Ti2Nb2Ru (I4/mmm) by SCAN → N(E) within ~0.2 eV of E$_{F}$ 1.017 states/eV per atom
BaAs (C2/m, #12) by LDA → N(E) within ~0.2 eV of E$_{F}$ 0.156 states/eV per atom, ⟨v$_{F}$⟩ 2.371 10⁵ m/s
CaRu$_{2}$GeAs (I4mm, #107), ε$_{biax}$ = +1% in the (100) plane by r²SCAN → N(E) within ~0.2 eV of E$_{F}$ 0.514 states/eV per atom, strain energy E$_{s}$ 2.175 meV per atom, mean in-plane normal stress in the tension-positive convention 1.893 GPa
GaB$_{3}$N$_{3}$As (P3m1, #156) by r²SCAN → N(E) within ~0.2 eV of E$_{F}$ 0.059 states/eV per atom